hcp Rh, (0001) face, d$_{slab}$ = 6.5 Å by DFT-PBEsol -> work function 5.40 eV; vs lab value: Rh (fcc, Fm-3m): work function 4.75 eV (polycrystal)
PdAu, (11$\bar{2}$0)-cut slab, around 8 Å thick, {110} surface in the parent cubic setting, substitutional Pt on the outermost Pd sites by DFT (LDA) -> work function 5.67 eV